DFT results

Formula, Case, Method, Shortest bond from adsorbate N to surface Cu [Å], Largest change in Ge-N bond length on adsorption [Å], Largest change in C-N bond length on adsorption [Å], Largest change in C-H bond length on adsorption [Å]
Ge(NMe2)4 adsorbed on bare Cu(111), "coverage 1.14 per nm², intact", r²SCAN+rVV10, 2.29, 0.077, 0.034, -0.012